Calculated properties

- AlInN3Sc [Cm, #8], Cm order with 29% unlike pairs: GGA-PBE formation energy -0.9 eV per atom